First-principles data

HfIr2Ga [I4/mmm, tetragonal], (001) biaxial strain, ε = -1.6% by r2SCAN (remark: without LO-TO splitting) -> highest Γ-point phonon frequency 208 cm^-1
Ba3Si5 [P-62m], on the lattice of Sr3Si5 by PBEsol (remark: doubtful) -> e-ph resistivity at 300 K (I ∥ ab) 155.5 μΩ-cm, phonon-limited electrical resistivity ρc at 300 K 170.7 μΩ-cm, electron-phonon coupling constant λ 0.602, 300 K electron mean free path 2.825 nm
scandium orthovanadate [P2/c, monoclinic] by PBEsol -> static dielectric constant κ 38.0
Mo2InGaO6 [Pm, monoclinic] by rev-vdW-DF2+U -> total magnetic moment per atom 0.40 μ_B/atom
Al4GeAs2Se [I-42m] by MACE-MPA-0+D3(BJ) (machine-learned potential) -> E_f -0.34 eV/atom
TaNbWMo [I4/mmm, tetragonal], (001) in-plane biaxial strain of -1.5%, no out-of-plane cell relaxation by HSE06 -> wavenumber of the lowest-lying optical phonon at the Brillouin zone centre (negative if imaginary) 121.6 cm^-1
R-phase bismuth iron oxide, (10-10) biaxial strain, ε = -1% by r2SCAN -> maximum spin magnetic moment on a single atom 3.875 μB, strain-induced change in total energy 1.075 meV/atom, avg. in-plane stress (+ = tension) -1.442 GPa; vs experiment: unstrained BiFeO3 (R3c): ordered moment = 3.8 μB (for Fe, approximate)
NaGa4 [I4/mmm, tetragonal] by MS-B86bl -> D(E) averaged from about 0.2 eV below to about 0.2 eV above EF 0.225 states/eV per atom